* a free-standing (112) film of 6 cation layers cut from anatase (I41/amd) TiO2, with 1 NH3 taken up on each face per 29 Å² cell: r²SCAN on r²SCAN+rVV10 geometries (remark: not checked against measurements; sensitive to the arrangement of H) abs. face-to-face vacuum-level offset 0.01 eV
* amorphous In-Ga-Zn oxide (In:Ga:Zn = 1:1:4), O atom (bonded to 1 In, 1 Ga and 2 Zn; 2.62 Å from the defect) at interstitial H (charge -1; as H on metal; nearest metals Zn at 1.6 Å, Zn at 1.7 Å, Zn at 2.9 Å, Ga at 3.2 Å and In at 3.5 Å): DFT (r2SCAN) (remark: not checked against measurements; a learned potential made the glass; usually not the lowest form at this charge; includes a lasting rearrangement of the glass; without the cell's charged background, about 0.2 eV higher per unit of positive charge; with the core hole its sign may differ) ΔEB(O 1s, initial state) with respect to the pristine-film O average 0.39 eV, defect-induced initial-state shift in the O 1s binding energy of the same atom -0.35 eV